Calculated properties

When gaseous acnac (name: the neutral radical of the 4-methylamino-3-penten-2-onato ligand) is calculated with G0W0@ωB97X-D3(BJ)//ωB97X-D3(BJ) (remark: not checked against measurements), the binding energy of occupied level 1 (counted from the highest, with levels of like energy grouped) is 8.9 eV, the binding energy of occupied level 2 (counted from the highest, with levels of like energy grouped) is 9.7 eV, the binding energy of occupied level 3 (counted from the highest, with levels of like energy grouped) is 9.9 eV, the binding energy of occupied level 4 (counted from the highest, with levels of like energy grouped) is 9.9 eV, the binding energy of occupied level 5 (counted from the highest, with levels of like energy grouped) is 10.1 eV and the binding energy of occupied level 6 (counted from the highest, with levels of like energy grouped) is 10.8 eV.